Computed values

1. ZnCuPt₂ [R3̄m, #166], nonmagnetic calculation: r²SCAN cell volume per atom 13.7 Å^3/atom
2. ZnBeCaAs₂ [P3m1, #156]: r2SCAN+rVV10 net spin moment 0.00 μB/atom